Compound, Space group, Functional, Result
Au2InSn2, P21/m, r2SCAN, interband ε2 (0.5 eV) 143; interband ε2 (0.75 eV) 102; interband ε2 (1 eV) 70; interband ε2 (1.25 eV) 49; interband ε2 (1.5 eV) 38; interband ε2 (2 eV) 25
monoclinic C8H4N8, "P21, no. 4", r2SCAN+rVV10, elastic constant (C44) 10.5 GPa; elastic constant (C55) 7.9 GPa; elastic constant (C66) 11.0 GPa; elastic constant (C15) 5.2 GPa; elastic constant (C25) -3.9 GPa; elastic constant (C35) 1.3 GPa
Mg4CuAg3, P4/mmm, r2SCAN, volume 17.3 Å³/atom
C8H11N3O3S, P-1, r2SCAN with spin–orbit coupling, valence spin splitting 0.00 meV; valence spin splitting coefficient α 0.00 eV Å; conduction spin splitting 0.00 meV; conduction spin splitting coefficient α 0.00 eV Å
tetragonal intermetallic Ag4ZnGa4, "I4/mmm, no. 139", r2SCAN, unscreened plasma energy of free electrons 6.72 eV; least unscreened plasma energy over polarisations 5.88 eV; lowest plasmon 11.70 eV; plasmonic quality −ε1/ε2 at 633 nm 1.3; sunlight absorbed by an opaque piece 19 %; daylight through a 10 nm film 15 %
hexagonal intermetallic Y3Sc3CoIn2, "P-62m, no. 189", r2SCAN, "electrons per atom (filled shells, In 5s) 1.2; band centre from the Fermi level (filled shells, In 5s) -5.59 eV; electrons per atom (filled shells, In 5p) 2.7; band centre from the Fermi level (filled shells, In 5p) -1.55 eV"
triclinic Al2 O14 P4 Sr1, "P-1, no. 2", r2SCAN, field gradient Vzz (Sr) 11.5 ×10²¹ V/m²; field gradient's asymmetry (Sr) 0.63; quadrupole coupling size (Sr) 84.9 MHz; highest NQR line (Sr) 13.7 MHz
orthorhombic BaSrPdSi3 (barium strontium palladium silicide), "Fmmm, no. 69", r2SCAN, mean Bader basin volume (Ba) 26.4 Å³; mean Bader basin volume (Sr) 20.1 Å³; mean Bader basin volume (Pd) 27.1 Å³; mean Bader basin volume (Si) 24.6 Å³